DFT results

r2SCAN gives tetragonal Y-Ti-Ni compound YTi2Ni9 (P4/mmm, #123) a volume-normalized absorption cross section of a small nanosphere in water (400–700 nm) of 8.3 μm²/μm³ and a volume-normalized absorption cross section of a small nanosphere in water (700–1350 nm) of 2.0 μm²/μm³. r2SCAN gives orthorhombic Pd-Pt-Zn compound PdPt3Zn7 (Cmcm, #63) a volume-normalized absorption cross section of a small nanosphere in water (400–700 nm) of 22 μm²/μm³ and a volume-normalized absorption cross section of a small nanosphere in water (700–1350 nm) of 5.5 μm²/μm³. r2SCAN gives hexagonal Ti-Ag compound TiAg2 (P6/mmm, #191) a volume-normalized absorption cross section of a small nanosphere in water (400–700 nm) of 21 μm²/μm³ and a volume-normalized absorption cross section of a small nanosphere in water (700–1350 nm) of 3.7 μm²/μm³. r2SCAN+rVV10 predicts that monoclinic ordered Sr0.5Ca0.5Sb2 (Pm, #6) has a volume-normalized absorption cross section of a small nanosphere in water (400–700 nm) of 12 μm²/μm³ and a volume-normalized absorption cross section of a small nanosphere in water (700–1350 nm) of 3.3 μm²/μm³. r2SCAN predicts that trigonal Mn-Co-Zn compound MnCoZn (P3m1, #156) has a volume-normalized absorption cross section of a small nanosphere in water (400–700 nm) of 18 μm²/μm³ and a volume-normalized absorption cross section of a small nanosphere in water (700–1350 nm) of 6.8 μm²/μm³. r2SCAN+rVV10 predicts that orthorhombic Ba-Bi compound BaBi5 (Immm, #71) has a volume-normalized absorption cross section of a small nanosphere in water (400–700 nm) of 15 μm²/μm³ and a volume-normalized absorption cross section of a small nanosphere in water (700–1350 nm) of 3.7 μm²/μm³. r2SCAN predicts that tetragonal Mo-Ni-Au compound MoNi2Au (P4/mmm, #123) has a volume-normalized absorption cross section of a small nanosphere in water (400–700 nm) of 11 μm²/μm³ and a volume-normalized absorption cross section of a small nanosphere in water (700–1350 nm) of 3.9 μm²/μm³. r2SCAN predicts that LaAu (Pnma) has a volume-normalized absorption cross section of a small nanosphere in water (400–700 nm) of 29 μm²/μm³ and a volume-normalized absorption cross section of a small nanosphere in water (700–1350 nm) of 5.2 μm²/μm³. r2SCAN predicts that IrZn4 (C2/c) has a volume-normalized absorption cross section of a small nanosphere in water (400–700 nm) of 15 μm²/μm³ and a volume-normalized absorption cross section of a small nanosphere in water (700–1350 nm) of 4.6 μm²/μm³. r2SCAN gives tetragonal Ca2AgZn4Ge3 (calcium silver zinc germanide) (P-4m2, #115) a volume-normalized absorption cross section of a small nanosphere in water (400–700 nm) of 11 μm²/μm³ and a volume-normalized absorption cross section of a small nanosphere in water (700–1350 nm) of 7.6 μm²/μm³. r2SCAN predicts that triclinic Mg-Ag-Zn-Ga compound Mg4Ag2ZnGa2 (P-1, #2) has a volume-normalized absorption cross section of a small nanosphere in water (400–700 nm) of 7.9 μm²/μm³ and a volume-normalized absorption cross section of a small nanosphere in water (700–1350 nm) of 2.7 μm²/μm³. r2SCAN+rVV10 gives tetragonal BaAg4Sb3 (barium silver antimonide) (P4/mmm, #123) a volume-normalized absorption cross section of a small nanosphere in water (400–700 nm) of 13 μm²/μm³ and a volume-normalized absorption cross section of a small nanosphere in water (700–1350 nm) of 8.6 μm²/μm³.